First-principles data

| formula | space group | method | formation energy [eV per atom] |
|---|---|---|---|
| MgRu<sub>2</sub>Se<sub>5</sub> | #194 | r2SCAN+rVV10 | -0.41 |